First-principles data

Q: What does HSE06 on r²SCAN geometries give for an O atom (bonded to 2 In and 1 Ga; 2.77 Å from the defect) at an O vacancy holding one H (charge -1; as H on metal; the missing O was bonded to 3 In; nearest metals In at 1.5 Å, In at 2.2 Å, Ga at 2.5 Å, In at 2.7 Å and In at 3.5 Å) in amorphous indium gallium zinc oxide with an atomic ratio of In:Ga:Zn = 3:1:2 (remark: such values missed their lab check; a learned potential made the glass; it may ionize in a larger cell; metals trap two of the electrons, and in HSE06 such forms are almost never as stable as charge +1; includes a lasting rearrangement of the glass)?
A: The NQCC C_Q for ¹⁷O is 5.18 MHz.

Task: estimate the HSE06 on r²SCAN geometries result for an O atom (bonded to 2 In and 1 Ga; 2.39 Å from the defect) at an O vacancy (charge 0; the missing O was bonded to 3 In and 1 Ga; nearest metals In at 1.5 Å, In at 2.1 Å, In at 2.4 Å, Ga at 2.8 Å and In at 3.7 Å) in a-InGaZnO4 (cooling rate 270 K/ps) (remark: such values missed their lab check; a learned potential made the glass).
Answer: NQCC C_Q for ¹⁷O 4.06 MHz

Task: estimate the r²SCAN result for an O atom (bonded to 4 In; 2.92 Å from the defect) at interstitial H (charge -1; as H on metal; nearest metals In at 1.9 Å, In at 2.0 Å, Ga at 2.6 Å, Ga at 3.1 Å and In at 3.1 Å) in amorphous indium gallium zinc oxide with an atomic ratio of In:Ga:Zn = 2:2:1 (remark: such values missed their lab check; a learned potential made the glass; usually not the lowest form at this charge).
Answer: NQCC C_Q for ¹⁷O 2.47 MHz and EFG asymmetry parameter η 0.88

Task: estimate the LAK on r²SCAN geometries result for an O atom (bonded to 1 Ga and 3 Zn at 1.84 to 2.15 Å) in amorphous indium gallium zinc oxide with an atomic ratio of In:Ga:Zn = 1:1:2 (undefected host, quenched structure no. 3) (remark: such values missed their lab check; a learned potential made the glass).
Answer: NQCC C_Q for ¹⁷O -4.07 MHz

Q: What does LAK on r²SCAN geometries give for an O atom (bonded to 3 Ga and 1 Zn; 3.10 Å from the defect) at interstitial H (charge -1; as H on metal; nearest metals Zn at 1.6 Å, Ga at 1.8 Å, Ga at 2.7 Å, Ga at 3.4 Å and Ga at 3.4 Å) in amorphous indium gallium zinc oxide with an atomic ratio of In:Ga:Zn = 1:4:1 (remark: such values missed their lab check; a learned potential made the glass; usually not the lowest form at this charge; the sign means little, as η is near 1)?
A: The NQCC C_Q for ¹⁷O is -2.26 MHz.

Task: estimate the LAK on r²SCAN geometries result for an O atom (of a hydroxyl; neighbours In at 2.13 Å (which has 6 O), In at 2.25 Å (6 O), In at 2.34 Å (6 O); H at 1.008 Å; 1.01 Å from the defect) at interstitial H (charge +1; as a hydroxyl; nearest metals Zn at 2.2 Å, In at 2.6 Å, In at 2.7 Å, In at 2.8 Å and In at 2.9 Å) in amorphous indium gallium zinc oxide with an atomic ratio of In:Ga:Zn = 10:1:1 (remark: such values missed their lab check; a learned potential made the glass).
Answer: NQCC C_Q for ¹⁷O -4.33 MHz and EFG asymmetry parameter η 0.59

Q: What does r²SCAN give for an O atom (bonded to 2 Ga and 1 Zn; 2.34 Å from the defect) at an O vacancy holding one H (charge -1; as H on metal; the missing O was bonded to 3 Ga; nearest metals Ga at 1.9 Å, Ga at 1.9 Å, Ga at 2.3 Å, Zn at 3.2 Å and Ga at 3.3 Å) in amorphous Ga-Zn oxide (Ga:Zn = 2:1) (remark: such values missed their lab check; a learned potential made the glass; metals trap two of the electrons, and in HSE06 such forms are almost never as stable as charge +1; the sign means little, as η is near 1)?
A: The NQCC C_Q for ¹⁷O is 3.98 MHz and the EFG asymmetry parameter η is 0.93.

Task: estimate the HSE06 on r²SCAN geometries result for an O atom (bonded to 2 Ga and 1 Zn; 3.54 Å from the defect) at interstitial H (charge -1; as H on metal; nearest metals Ga at 1.7 Å, Ga at 2.0 Å, Ga at 2.5 Å, Zn at 2.9 Å and Ga at 3.1 Å) in gallium zinc oxide (amorphous, 5 Ga per 1 Zn) (remark: such values missed their lab check; a learned potential made the glass; usually not the lowest form at this charge).
Answer: NQCC C_Q for ¹⁷O 5.53 MHz

Task: estimate the LAK on r²SCAN geometries result for an O atom (bonded to 2 Ga and 1 Zn; 2.52 Å from the defect) at interstitial H (charge -1; as a hydroxyl; nearest metals Ga at 2.3 Å, Zn at 2.3 Å, In at 2.6 Å, Ga at 2.8 Å and Ga at 3.0 Å) in amorphous indium gallium zinc oxide with an atomic ratio of In:Ga:Zn = 1:2:1 (remark: such values missed their lab check; a learned potential made the glass; it may ionize in a larger cell; metals trap two of the electrons, and in HSE06 such forms are almost never as stable as charge +1).
Answer: NQCC C_Q for ¹⁷O 5.32 MHz

Task: estimate the HSE06 on r²SCAN geometries result for an O atom (neighbours In at 2.05 Å (which has 4 O), In at 2.07 Å (5 O), In at 2.12 Å (5 O); 2.22 Å from the defect) at an O vacancy (charge +2; the missing O was bonded to 2 In and 2 Ga; nearest metals In at 2.2 Å, In at 2.5 Å, Ga at 2.5 Å, Ga at 2.6 Å and In at 3.0 Å) in amorphous indium gallium zinc oxide with an atomic ratio of In:Ga:Zn = 2:1:1 (remark: such values missed their lab check; a learned potential made the glass; includes a lasting rearrangement of the glass).
Answer: NQCC C_Q for ¹⁷O 5.37 MHz and EFG asymmetry parameter η 0.55

Q: What does HSE06 on r²SCAN geometries give for an O atom (bonded to 4 In; 2.80 Å from the defect) at interstitial H (charge -1; as H on metal; nearest metals In at 1.8 Å, In at 2.2 Å, Ga at 2.6 Å, In at 2.8 Å and In at 3.4 Å) in amorphous indium gallium zinc oxide with an atomic ratio of In:Ga:Zn = 3:1:1 (remark: such values missed their lab check; a learned potential made the glass; usually not the lowest form at this charge; includes a lasting rearrangement of the glass)?
A: The NQCC C_Q for ¹⁷O is -2.89 MHz.